DFT results

With r²SCAN on r²SCAN+rVV10 geometries, we obtain for a surface Hf atom (bonded to 6 O, and to F of the adsorbate; 1.6 Å below the adsorbate-free surface's top heavy atom; one of 2 alike) beside intact adsorbed WF6 on hydroxylated m-HfO2(-111) with terminal and bridging OH coverages of 2.3 and 2.3 nm⁻² (adsorption density 0.76 nm⁻²) a Bader effective charge of hafnium in the ground state of 2.69 e and a Bader charge on core-ionised Hf, counting the hole's positive charge of 2.86 e.